Computed values

[BEEF-vdW] BaCF (C2/m), biaxially strained by +1.2% in the (001) plane: average volume per atom = 22.6 Å3/atom
[PBEsol] lutetium hexaboride (LuB₆) (Pm-3m): calculated band-gap energy = 0.00 eV
[r2SCAN+rVV10] copper chromium sulfide (Cu₂CrS₄) (P-42m): calculated band-gap energy = 0.38 eV
[SCAN+rVV10] MgLuAu₂Zn₂ intermetallic (P-3m1), with the lattice vectors of MgLaAu₂Zn₂: density of states N(E) averaged over approximately EF ± 0.2 eV = 0.417 states/eV per atom
[HSE06] ordered Al₀.₂₅In₀.₇₅N (P-43m), with the lattice vectors of ScIn₃N₄: calculated direct gap Eg,dir = 1.170 eV
[r2SCAN] Sc₂Te₂S (C2/c): mean bond length at the S site for 4-fold coordination = 2.660 angstrom, mean bond length at the Te site for 4-fold coordination = 2.917 angstrom
[PBEsol+U] ordered MgS₀.₂₅Te₀.₇₅ (P3m1): average volume per atom = 30.4 Å3/atom
[DD-RSH-CAM] aluminum gallium arsenide (Al₂GaAs₃) (R3), with the lattice vectors of Al₂GaP₃: calculated band-gap energy = 2.10 eV